Computed values

| Compound | System | Functional | Bader partial charge of the reacting silicon atom at the transition state [e] | Bader partial charge of the reacting hydrogen atom at the transition state [e] | Bader partial charge of the reacting oxygen atom at the transition state [e] |
|---|---|---|---|---|---|
| α-cristobalite SiO2(101) with 4.9 single silanols per nm² | reaction O-SiH(NMe2)2* + OH → O-Si(NMe2)2(OH)* + H (ligand's substitution by a radical; following O-H* + SiH(NMe2)3 → O-SiH(NMe2)2* + HNMe2; the grafted Si is bonded to one O of the surface), 1.63 nm² cell | r2SCAN+rVV10 | 3.24 | -0.21 | -1.42 |